One Ar atom in glassy Hf2Si2O5N2 (at one cell's bottleneck, in a ring of 2 Hf, 4 Si, 2 N and 4 O atoms, centred 1.83 Å from the nearest atom of the undisturbed glass, closest contact Ar to O 2.43 Å) was studied in rev-vdW-DF2 on r2SCAN+rVV10 geometries (remark: not checked against measurements; a learned potential made the glass), where its percolation barrier for permeation through the glass, measured from the free gas equals 3.15 eV and its migration barrier from the lowest-energy site to the highest saddle point on the most favorable path through the glass equals 2.97 eV. Within one-shot HSE06 on r2SCAN+rVV10 orbitals and geometries, a slab model of the monoclinic ZrO2 (111) surface (P21/c, free-standing, 6 cation layers) (bare, doped with 1 La for Zr and 1 interstitial H per 49 Å² cell, dopants in the middle layers) (remark: not checked against measurements) is found to have an E_sol (from H2O and hexagonal La2O3, releasing m-ZrO2) of 0.867 eV per La.